Simulation summary

- Y2Rh2Cu [Immm]: PET-OMat-S (machine-learned potential) atomic volume 20 Å³ per atom
- MnSnS4 [P2/m], applied [010]–[001] shear of +3%: r²SCAN density of states within about 0.2 eV of the Fermi energy 0.044 states/eV per atom, electron spin polarization in an energy window around EF 35.48 %, largest on-site spin moment 3.204 Bohr magnetons
- TiCoAg [I4mm]: PBEsol c13 124.2 GPa, c33 185.0 GPa, c44 73.86 GPa, Voigt-Reuss-Hill Poisson ratio ν_VRH 0.385
- BaMgAsBr [P4/nmm], under biaxial strain of +1% in the (110) plane: MS2 calculated min. direct gap 1.633 eV
- VTl2F4 [I4/mmm], under biaxial strain of +2.4% in the (001) plane, other dimensions fixed: HISS net magnetic moment μ 0.4 μB/atom
- Sr3Mg2CoO6 [C2]: SCAN+rVV10 net magnetic moment μ 0.2 μB/atom
- Co2Ni4In2BC [I4/mmm], in the Ir2Ni4In2BC lattice: r²SCAN+rVV10 density of states within about 0.2 eV of the Fermi energy 0.426 states/eV per atom, electron spin polarization in an energy window around EF -0.32 %, largest on-site spin moment 1.484 Bohr magnetons
- Ag2MnGeS4 [I-4]: r²SCAN largest on-site spin moment 4.304 Bohr magnetons
- RbBaSb [P63/mmc]: PET-OMat-S (machine-learned potential) atomic volume 43 Å³ per atom
- ZrZnSb2 [Amm2]: PET-OMat-S (machine-learned potential) E_form -0.4 eV per atom
- SrTiPt [P4/nmm]: SevenNet-l3i5 (machine-learned potential) atomic volume 24 Å³ per atom
- NaAg4Cl5 [I4/mmm]: HSE06 calculated min. direct gap 3.928 eV